DFT results

[optB88-vdW//rev-vdW-DF2] the reaction CH3CH2OH* → CH3CHOH* + H* on Ru(0001) precovered with 2.0 CH2CHCHCH2 per nm², 1.02 nm² cell (remark: not checked against measurements): reaction energy relative to isolated adsorbed species, without coadsorbate interactions = -0.10 eV
[DFT-r2SCAN] diffusion of the pair of substitutional Ag and a vacancy on Si sites along the (114)[1-10] symmetric tilt grain boundary in C11b WSi2 (remark: not checked against measurements): ΔE_m ([1-10]) = 1.90 eV, ΔE_m ([22-1]) = 3.66 eV, minimum migration barrier over directions, relative to the bulk value = 1.07 eV
[PW6B95-D3(BJ)//ωB97X-D3(BJ)] gaseous Mo(HCOO)Br3 (remark: the singlet is spin-contaminated, so the true gap may be twice this): ΔE_ST (singlet minus triplet) = 33.2 kJ/mol
[DFT-HSE06] Mn adsorbed on free-standing single-layer 2H-WS2 (remark: such values missed their lab check): (+2/+1) double donor level above the valence band = -0.51 eV, (+2/+1) double donor level below the conduction band = 2.87 eV, (+2/+1) transition level referenced to vacuum = -6.62 eV, (+1/0) donor level above the valence band = 1.64 eV, (+1/0) donor level below the conduction band = 0.72 eV, (+1/0) transition level referenced to vacuum = -4.47 eV
[DFT-HSE06] m-HfO2, substitutional Sc impurity at the Hf site neighboring a substitutional Sn impurity at the Hf site, charge 0, spin 1/2, about C1 symmetry, nucleus: Hf with 7 O at 2.03 to 2.21 Å, 2.14 Å from the atom with the most spin (remark: the isotropic part lacks core polarization): principal component of A(¹⁷⁷Hf) with the smallest absolute value = -17.5 MHz, ¹⁷⁷Hf principal hyperfine coupling constant (middle by magnitude) = -18.5 MHz, principal component of A(¹⁷⁷Hf) with the largest absolute value = -20.4 MHz
[r2SCAN+rVV10] amorphous InGaZnO4, reaction In-O + H2 → In-H + H-O of one molecule with one In-O bond, at one 2.2 Å bond picked for a low transition state, with the attacked In bonded to 5 O, and the leaving O to 2 Zn and 2 In at angles of 103°, 104° and 105° to the bond, in the product (remark: a learned potential made the glass; other bonds change too; reducing the cations instead may be far more favourable): In···O separation of the attacked centre and the leaving atom = 3.89 Å, In–H attack distance (target atom to the attacking atom of the molecule) = 1.86 Å, attacking hydrogen–transferred hydrogen separation = 3.35 Å, distance between the leaving O and the transferred H = 0.98 Å
[rev-vdW-DF2] bare SnO2(110) in the rutile structure, ordered monolayer of the carboxylic acid C19H38O2 (R-COOH → RCOO* + H*, R = octadecyl, H* on a surface anion) (remark: not checked against measurements; sensitive to the slab's thickness; a small difference, which magnifies errors; at one density or more, not every molecule is bonded to the surface; at one density or more, protons moved, so the layer isn't quite the equation's product): ΔE_rxn per additional molecule for a coverage change from 3.11 to 4.66 nm⁻² (exothermic if negative) = -2.3 eV
[DD-RSH-CAM] C-type Sc2O3, substitutional As impurity at the O site: r_min(As–O), charge state q = +7 = 1.78 Å, displacement of As from the lattice site in charge state +7 = 1.85 Å